1. NiTeO4 [P21/c, #14], (10-1)-oriented surface: r²SCAN+U+rVV10 surface energy 1.4 J/m2
2. GaNiY2Ge5 [Amm2, #38], (113)-oriented surface, nonmagnetic calculation: r²SCAN surface energy 1.0 J/m2
3. ZnZr2N [Cmcm, #63], (150)-oriented surface: GGA-PBEsol surface energy 1.7 J/m2
4. CrB-type VB [Cmcm, #63], (111)-oriented surface: r²SCAN surface energy 3.5 J/m2
5. CaCu3Ir4O12 [Im-3], (211) surface: r²SCAN surface energy 1.5 J/m2
6. In2GeTe4 [I-4, #82], (101)-oriented surface: r²SCAN (remark: may be polar) surface energy 0.2 J/m2
7. GaAl2As3 [Cc], (33-1) surface: r²SCAN surface energy 0.8 J/m2
8. CaFe2O4-type Gd2BaO4, (100)-oriented surface: r²SCAN surface energy 0.9 J/m2